- AlAs (F-43m) with O on 3.12% of the As sites (6.8×10²⁰ cm⁻³), periodic array of neutral dopants, at the undoped r2SCAN lattice, site symmetry 3m, no spin-orbit coupling: LAK on r2SCAN geometries (remark: not checked against measurements) magnetic moment per dopant atom 1 μ_B, O local moment 0.06 μ_B, contribution of O's neighbours to the magnetic moment 0.18 μ_B
- In-site-doped In2O3 (Ia-3) with [Mn]/([Mn] + [In]) = 3.12% (9.5×10²⁰ cm⁻³), uncharged dopants in a regular array, each next to 6 oxygen atoms, r2SCAN lattice as before doping, point symmetry 2 at the dopant, SOC ignored: LAK on r2SCAN geometries (remark: not checked against measurements; another form is close in energy, and other methods may prefer it) magnetic moment per dopant atom 4 μ_B, Mn local moment 3.77 μ_B, contribution of Mn's neighbours to the magnetic moment 0.03 μ_B
- wurtzite CdS (P6₃mc) containing 1.2×10²¹ cm⁻³ of In on the Cd site (6.25% substitution), neutral dopant repeated periodically, cell clamped at the dopant-free r2SCAN+rVV10 lattice, SO coupling ignored: TASK on r2SCAN geometries (remark: not checked against measurements; its carriers are neither clearly free nor bound) magnetic moment per dopant atom 0.50 μ_B, In local moment 0.11 μ_B, contribution of In's neighbours to the magnetic moment 0.15 μ_B
- F-43m SiGe host with magnesium incorporated at 3.12% of the silicon lattice positions (7.3×10²⁰ cm⁻³), ordered alloy, periodic dopants in charge state q = 0, undoped lattice parameters from r2SCAN, w/o SOC: HSE06 on r2SCAN geometries (remark: not checked against measurements; unreliable, as the coarse k-mesh may polarize the carriers falsely; its carriers are neither clearly free nor bound) magnetic moment per dopant atom 2 μ_B, Mg local moment 0.05 μ_B, contribution of Mg's neighbours to the magnetic moment 0.50 μ_B
- c-BN:Cd (F-43m) with Cd_B on 6.25% of B sites, 5.3×10²¹ cm⁻³, periodically repeated neutral dopants, lattice constants fixed at the undoped r2SCAN values, no SOC: TASK on r2SCAN geometries (remark: not checked against measurements; its carriers are neither clearly free nor bound) magnetic moment per dopant atom 0.98 μ_B, Cd local moment 0.13 μ_B, contribution of Cd's neighbours to the magnetic moment 0.48 μ_B
- 4H-SiC (P63mc) with Zn on 2.78% of the Si sites (1.3×10²¹ cm⁻³), periodic array of neutral dopants, site beside 4 C (hexagonal), at the undoped r2SCAN lattice, site symmetry 3m, no spin-orbit coupling: LAK on r2SCAN geometries (remark: not checked against measurements; another form is close in energy, and other methods may prefer it) magnetic moment per dopant atom 1.97 μ_B, Zn local moment 0.19 μ_B, contribution of Zn's neighbours to the magnetic moment 0.69 μ_B
- cubic BN (F-43m) with Ge on 1.56% of the N sites (1.3×10²¹ cm⁻³), periodic array of neutral dopants, at the undoped r2SCAN lattice, site symmetry 3m, no spin-orbit coupling: HSE06 on r2SCAN geometries (remark: not checked against measurements; another form is close in energy, and other methods may prefer it) magnetic moment per dopant atom 1 μ_B, Ge local moment 0.30 μ_B, contribution of Ge's neighbours to the magnetic moment 0.28 μ_B
- HfS2 (P-3m1) with Nb on 4.17% of the Hf sites (6.2×10²⁰ cm⁻³), bulk layered crystal, periodic array of neutral dopants, at the undoped r2SCAN+rVV10 lattice, site symmetry 2/m, no spin-orbit coupling: r2SCAN on r2SCAN+rVV10 geometries (remark: not checked against measurements; another form is close in energy, and other methods may prefer it) magnetic moment per dopant atom 1 μ_B, Nb local moment 0.61 μ_B, contribution of Nb's neighbours to the magnetic moment 0.02 μ_B
- AlP (F-43m) with Cd on 1.56% of the Al sites (3.8×10²⁰ cm⁻³), periodic array of neutral dopants, at the undoped r2SCAN lattice, no spin-orbit coupling: LAK on r2SCAN geometries (remark: not checked against measurements; its carriers are neither clearly free nor bound) magnetic moment per dopant atom 0.38 μ_B, Cd local moment 0.02 μ_B, contribution of Cd's neighbours to the magnetic moment 0.11 μ_B
- 2H-MoTe2 (P63/mmc) with Hf on 4.17% of the Mo sites (5.4×10²⁰ cm⁻³), bulk layered crystal, periodic array of neutral dopants, at the undoped r2SCAN+rVV10 lattice, site symmetry mm2, no spin-orbit coupling: TASK on r2SCAN+rVV10 geometries (remark: not checked against measurements; another form is close in energy, and other methods may prefer it) magnetic moment per dopant atom 2 μ_B, Hf local moment 0.11 μ_B, contribution of Hf's neighbours to the magnetic moment -0.17 μ_B
- Ta-doped 2H-MoTe2 (P63/mmc, 12.5% of Mo sites substituted, 1.6×10²¹ cm⁻³), layered bulk crystal, periodic neutral dopants, pristine r2SCAN+rVV10 cell, no SOC: LAK on r2SCAN+rVV10 geometries (remark: not checked against measurements) magnetic moment per dopant atom 0.35 μ_B
- F-43m InP host with titanium incorporated at 3.12% of the indium lattice positions (6.1×10²⁰ cm⁻³), periodic neutral doping, host r2SCAN-rVV10 lattice, site symmetry -42m, without spin-orbit coupling: TASK on r2SCAN geometries (remark: not checked against measurements; another form is close in energy, and other methods may prefer it) magnetic moment per dopant atom 1 μ_B, Ti local moment 0.94 μ_B, contribution of Ti's neighbours to the magnetic moment -0.16 μ_B
- GaAs (F-43m) with Hf on 6.25% of the Ga sites (1.4×10²¹ cm⁻³), periodic array of neutral dopants, at the undoped r2SCAN lattice, no spin-orbit coupling: DFT-r2SCAN (remark: not checked against measurements) magnetic moment per dopant atom 0.98 μ_B, Hf local moment 0.42 μ_B, contribution of Hf's neighbours to the magnetic moment -0.03 μ_B
- F-substituted 2H-WSe2 (P63/mmc, 1% of Se replaced, N_F = 3.2×10²⁰ cm⁻³), bulk van der Waals crystal, ordered neutral dopants, lattice fixed at undoped-host r2SCAN+rVV10 values, m (Cs) site, without spin-orbit coupling: r2SCAN on r2SCAN+rVV10 geometries (remark: not checked against measurements; another form is close in energy, and other methods may prefer it) magnetic moment per dopant atom 1 μ_B, F local moment 0.04 μ_B, contribution of F's neighbours to the magnetic moment 0.73 μ_B
- In-site-doped In2O3 (Ia-3) with [Mo]/([Mo] + [In]) = 3.12% (9.5×10²⁰ cm⁻³), uncharged dopants in a regular array, each next to 6 oxygen atoms, r2SCAN lattice as before doping, point symmetry -3 at the dopant, SOC ignored: LAK on r2SCAN geometries (remark: not checked against measurements; another form is close in energy, and other methods may prefer it; dopant states pin the Fermi level, so the carrier count is an estimate) magnetic moment per dopant atom 2.93 μ_B, Mo local moment 2.44 μ_B, contribution of Mo's neighbours to the magnetic moment 0.07 μ_B
- P63mc GaN containing 1.2×10²¹ cm⁻³ of Mn_Ga substitutional defects (2.78% of Ga sites), periodically repeated neutral impurity with 3m point symmetry, at the pure host's r2SCAN lattice constants, SOC not included: LAK on r2SCAN geometries (remark: not checked against measurements) magnetic moment per dopant atom 4 μ_B, Mn local moment 3.72 μ_B, contribution of Mn's neighbours to the magnetic moment -0.05 μ_B
- cubic ZnS (F-43m) with In on 6.25% of the Zn sites (1.6×10²¹ cm⁻³), periodic array of neutral dopants, at the undoped r2SCAN lattice, no spin-orbit coupling: LAK on r2SCAN geometries (remark: not checked against measurements) magnetic moment per dopant atom 1 μ_B, In local moment 0.30 μ_B, contribution of In's neighbours to the magnetic moment 0.40 μ_B
- F-43m AlP host with oxygen incorporated at 3.12% of the phosphorus lattice positions (7.6×10²⁰ cm⁻³), periodically repeated neutral impurity with 3m point symmetry, at the pure host's r2SCAN lattice constants, SOC not included: TASK on r2SCAN geometries (remark: not checked against measurements) magnetic moment per dopant atom 1 μ_B, O local moment 0.04 μ_B, contribution of O's neighbours to the magnetic moment 0.22 μ_B
- F-doped 2H-MoSe2 (P63/mmc, 6.25% of Se sites substituted, 2.0×10²¹ cm⁻³), bulk van der Waals crystal, ordered neutral dopants, lattice fixed at undoped-host r2SCAN+rVV10 values, m (Cs) site, without spin-orbit coupling: LAK on r2SCAN+rVV10 geometries (remark: not checked against measurements; another form is close in energy, and other methods may prefer it) magnetic moment per dopant atom 1 μ_B, F local moment 0.04 μ_B, contribution of F's neighbours to the magnetic moment 1.07 μ_B
- P63mc AlN containing 1.3×10²¹ cm⁻³ of S_N substitutional defects (2.78% of N sites), neutral-dopant supercell, cell held at the pristine r2SCAN lattice, mirror-only site symmetry, spin-orbit coupling omitted: TASK on r2SCAN geometries (remark: not checked against measurements) magnetic moment per dopant atom 1 μ_B, S local moment 0.00 μ_B, contribution of S's neighbours to the magnetic moment 0.13 μ_B
- ZnSe (F-43m) with Ga on 3.12% of the Zn sites (6.9×10²⁰ cm⁻³), periodic array of neutral dopants, at the undoped r2SCAN lattice, no spin-orbit coupling: LAK on r2SCAN geometries (remark: not checked against measurements; its carriers are neither clearly free nor bound) magnetic moment per dopant atom 0.94 μ_B, Ga local moment 0.29 μ_B, contribution of Ga's neighbours to the magnetic moment 0.33 μ_B
- c-SrTiO3:Ce (Pm-3m) with Ce_Sr on 6.25% of Sr sites, 1.0×10²¹ cm⁻³, periodically repeated neutral dopants, lattice constants fixed at the undoped r2SCAN values, no SOC: TASK on r2SCAN geometries (remark: not checked against measurements; forms that distort the whole host were lower) magnetic moment per dopant atom 0.93 μ_B, Ce local moment 0.90 μ_B, contribution of Ce's neighbours to the magnetic moment -0.04 μ_B
- F-43m AlSb host with tin incorporated at 1.56% of the aluminum lattice positions (2.7×10²⁰ cm⁻³), neutral dopant repeated periodically, cell clamped at the dopant-free r2SCAN+rVV10 lattice, SO coupling ignored: TASK on r2SCAN geometries (remark: not checked against measurements) magnetic moment per dopant atom 0.86 μ_B, Sn local moment 0.10 μ_B, contribution of Sn's neighbours to the magnetic moment 0.34 μ_B